First-principles data

Q: What does r2SCAN give for the (10-10) surface of Hf6ZnSn2 (P-62m) (19.8 Å film)?
A: The surface energy γ is 1.94 J/m2.